Simulation summary

| formula | symmetry | case | method | result |
|---|---|---|---|---|
| NiInLa₂B₂N₂ | No. 115 | - | hybrid DFT (HSE06) | theoretical electronic band gap 0.00 eV |
| orthorhombic AgRhSnS$_4$ | Imma | - | DFT (r2SCAN) | electron effective mass 0.34 m_e |
| tetragonal Ag$_2$CuIn | P4/mmm | - | DFT (PBEsol) | electronic DOS in a window of about ±0.2 eV centered on the Fermi energy 0.286 states/eV per atom; mean Fermi speed 11.64 10⁵ m/s; modulus of rigidity (Hill average) 29.08 GPa; Young's modulus (Voigt–Reuss–Hill average) 80.27 GPa; second-order elastic constant C$_{11}$ 129.7 GPa; second-order elastic constant C$_{12}$ 113.4 GPa |
| ZrSnNi4 | F-43m | at 2.5 GPa | DFT (PBEsol) | lowest ω$_{opt}$(Γ) (< 0 if imaginary) 45.94 cm-1 |
| Ni2Te | Cmcm | +1% biaxial strain in the (010) plane | DFT-LDA | electronic DOS in a window of about ±0.2 eV centered on the Fermi energy 1.158 states/eV per atom; energy difference ΔE with respect to the unstrained lattice 1.115 meV atom⁻¹; average of the two in-plane principal stresses (tension taken as positive) 1.083 GPa |
| Ca5S4Se | I4/mmm | - | DFT (r2SCAN) | Θ$_D$ (elastic) 437.0 K |
| cubic zirconium silicate | F-43m | - | DFT (PBEsol) | lowest ω$_{opt}$(Γ) (< 0 if imaginary) 46.34 cm-1 |
| rhombohedral InAl$_4$P$_5$ | R3m | +0.5% (0001) biaxial strain | PET-OMAD-S (machine-learned potential) | atomic volume 21.5 Å3/atom |